Calculated properties

Q: What does PBE give for cubic silicon nitride?
A: The net magnetization is 0.00 μ_B/atom.

Q: What does r²SCAN give for Ba5SrO2(CO4)2 (space group Pmc21)?
A: The net magnetization is 0.00 μ_B/atom.

Task: estimate the r²SCAN result for hexagonal NaReN$_{2}$ (space group P6$_{3}$/mmc).
Answer: net magnetization 0.00 μ_B/atom

Q: What does r²SCAN+U give for triclinic Na$_{4}$Co$_{3}$O$_{8}$ (space group P1) (remark: the magnetic order is undecided)?
A: The net magnetization is 0.20 μ_B/atom.

Task: estimate the r²SCAN result for tetragonal Ti$_{2}$Co (space group I4/mcm).
Answer: net magnetization 0.00 μ_B/atom

Q: What does r²SCANh give for AgBi2O2Br3 (space group I4/mmm)?
A: The net magnetization is 0.00 μ_B/atom.

Task: estimate the PBE result for Y3Sn (space group Pm-3m).
Answer: net magnetization 0.00 μ_B/atom

Task: estimate the HSEsol result for KNbS3 (space group Cmcm).
Answer: net magnetization 0.00 μ_B/atom

Q: What does PBE give for NaMoO3 (space group Pm-3m)?
A: The net magnetization is 0.00 μ_B/atom.

Q: What does r²SCAN give for tetragonal Lu$_{2}$Pt$_{2}$Sn (space group P4$_{2}$/mnm)?
A: The net magnetization is 0.00 μ_B/atom.

Task: estimate the r²SCAN+U result for monoclinic Cu$_{3}$Fe$_{2}$CrO$_{6}$ (space group C2/m).
Answer: net magnetization 0.00 μ_B/atom

Task: estimate the r²SCAN result for UIr2Si2 (space group I4/mmm).
Answer: net magnetization 0.00 μ_B/atom